First-principles data

We ran r2SCAN+rVV10 on a-AlSiYON (25.1 at.% Al, 8.4 at.% Si, 8.4 at.% Y, 40.7 at.% O and 17.5 at.% N) (remark: a learned potential made the glass) and found that its mass density is 3.545 g cm⁻³, its Young's modulus E is 152 GPa, its average cation coordination is 4.69, its mean bond distance is 1.951 Å and its energy of formation ΔEf is -2.69 eV per atom.